Computed values

Task: estimate the HSE06 hybrid DFT result for an O vacancy near the interface of amorphous HfO2 on amorphous InGaZn4O7 (1.0 Å into the amorphous HfO2 from interface 1, at a site bonded to 2 Hf + 1 Zn) (remark: one site in one model; one charge is only metastable; the defect moves or rebonds away from this site; not converged with the cell's size; a charge may be bound only by the small cell; a lower structure may be missing; this method missed its lab check; includes rebonding).
Answer: ε_vert(+1→+2) − E_VBM(a-InGaZn4O7) 1.32 eV and mass-weighted structural difference between the equilibrium geometries in charge states +2 and +1 21.7 amu^½ Å

Task: estimate the HSE06 hybrid DFT result for O interstitial near the amorphous Al2O3/amorphous InGaZn4O7 interface (7.0 Å into the amorphous InGaZn4O7 from interface 2, bonded to 1 In + 3 Zn at charge +2, bonded to 1 Ga + 2 In + 1 Zn at charge -2) (remark: one site in one model; the glass itself may hold the carrier; the defect moves or rebonds away from this site; this method missed its lab check; includes rebonding).
Answer: ε_vert(+1→0) − E_VBM(a-InGaZn4O7) 2.58 eV, Franck-Condon relaxation energy in charge state 0 after the vertical transition from +1 1.66 eV, ε_vert(0→+1) − E_VBM(a-InGaZn4O7) -0.02 eV, Franck-Condon relaxation energy in charge state +1 after the vertical transition from 0 0.94 eV and mass-weighted structural difference between the equilibrium geometries in charge states +1 and 0 5.4 amu^½ Å